DFT results

Compound & Symmetry & Case & Functional & net magnetic moment μ [μB/atom] \\
\hline
tetragonal CrTaO$_4$ (110) & I4$_1$md & film thickness 9.3 Å & GGA-PBEsol & 0.50 \\
orthorhombic CuInSnO$_4$ & Imma & - & rSCAN & 0.04 \\